4-formula-unit SrTiO$_{3}$ perovskite supercell with 1 Hf substituted for Ti, (001)-oriented film under -3% epitaxial strain, P4 symmetry, pseudocubic axes a ≤ b, monodomain at 0 K and fixed strain by LDA (remark: the same calculation in r2SCAN+rVV10 missed its lab check; for one orientation of the dopants; the cell is polar, so this may be a frozen ferroelectric's response; omits the quantum motion that keeps real SrTiO3 non-polar) → out-of-plane dielectric constant between fields of ±1 MV/cm 39.8, change in out-of-plane polarization from 0 to 1 MV/cm, for the stiffer sign of the field 3.29 μC/cm2, out-of-plane W$_{st}$ at 1 MV/cm (stiffer field polarity) 1.61 J/cm³
rutile TiO$_{2}$, (100) film strained 25% of the way to the lattice of MoO2, space group C2, the ideal rutile cell's axes, single domain at 0 K and fixed strain by GGA-PBEsol (remark: the same calculation in r2SCAN+rVV10 missed its lab check; its symmetry isn't settled; undoped rutile TiO2 comes out much too soft) → out-of-plane dielectric constant between fields of ±1 MV/cm 224, change in out-of-plane polarization from 0 to 1 MV/cm 19.76 μC/cm2, out-of-plane energy storage density at 1 MV/cm 8.96 J/cm³
8-formula-unit SrTiO$_{3}$ perovskite supercell with 4 Ba substituted for Sr, one quasi-random cell, (001) film at +2% biaxial strain, space group Ama2, pseudocubic axes a ≤ b, single domain at 0 K and fixed strain by r2SCAN+rVV10 with PBEsol's Born charges and ε∞ (remark: this method missed its lab check; for one orientation of the dopants; the cell is polar, so this may be a frozen ferroelectric's response; omits the quantum motion that keeps real SrTiO3 non-polar) → out-of-plane dielectric constant between fields of ±1 MV/cm 99.1, change in out-of-plane polarization from 0 to 1 MV/cm 8.68 μC/cm2, out-of-plane energy storage density at 1 MV/cm 4.14 J/cm³
rs-MgO, (111) film clamped to the lattice of TiN, space group Fm-3m, pseudocubic axes a ≤ b ≤ c, single domain at 0 K and fixed strain by GGA-PBEsol (remark: not checked against measurements; functionals give different space groups; r2SCAN+rVV10 misses the rise in permittivity seen in real (Be,Mg)O films) → out-of-plane dielectric constant between fields of ±1 MV/cm 10.0, change in out-of-plane polarization from 0 to 1 MV/cm 0.80 μC/cm2, out-of-plane energy storage density at 1 MV/cm 0.40 J/cm³
TiO$_{2}$ (rutile phase, 8-f.u. supercell, 5 Ti replaced with Sn), one quasi-random cell, stress-free, space group Imm2, the ideal rutile cell's axes a ≤ b, single domain at 0 K and fixed strain by GGA-PBEsol (remark: the same calculation in r2SCAN+rVV10 missed its lab check; undoped rutile TiO2 comes out much too soft) → dielectric constant along b between fields of ±1 MV/cm 28.6, P$_{ind}$ along b (E = 1 MV/cm, stiffer sense) 2.34 μC/cm2, stored energy density U under an electric field of 1 MV/cm in the less polarizable sense along b 1.16 J/cm³, ΔP$_{b}$ from 0 to 1 MV/cm (E ∥ b, softer sense) 2.55 μC/cm2, ESD at 1 MV/cm along b (softer bias polarity) 1.30 J/cm³
rutile TiO$_{2}$, (100) film at -2% biaxial strain, space group Pnnm, the ideal rutile cell's axes, single domain at 0 K and fixed strain by GGA-PBEsol (remark: the same calculation in r2SCAN+rVV10 missed its lab check; undoped rutile TiO2 comes out much too soft) → out-of-plane dielectric constant between fields of ±1 MV/cm 228, change in out-of-plane polarization from 0 to 1 MV/cm 20.12 μC/cm2, out-of-plane energy storage density at 1 MV/cm 8.56 J/cm³
CdZrO$_{3}$ crystallized in a perovskite lattice, R3c, relaxed at zero stress, pseudocubic axes a ≤ b ≤ c, monodomain, mechanically clamped response at 0 K by LDA (remark: not checked against measurements) → effective k value along c over ±1 MV/cm 26.3, P(1 MV/cm) − P(0) along c in the stiffer sense 2.22 μC/cm2, W$_{st}$ at 1 MV/cm (along c, stiffer sense) 1.11 J/cm³, electric polarisation induced by a 1 MV/cm field in the more polarisable sense of the c axis 2.25 μC/cm2, stored energy density W at E = 1 MV/cm (E ∥ c, softer sense) 1.11 J/cm³
CdSnO$_{3}$ crystallized in a perovskite lattice, stress-free Pnma structure, pseudocubic axes a ≤ b ≤ c, single domain, 0 K, constant strain by r2SCAN+rVV10 with PBEsol's Born charges and ε∞ (remark: not checked against measurements) → effective k value along c over ±1 MV/cm 43.3, change in c-axis polarization from 0 to 1 MV/cm 3.74 μC/cm2, stored energy density U under an electric field of 1 MV/cm along c 1.81 J/cm³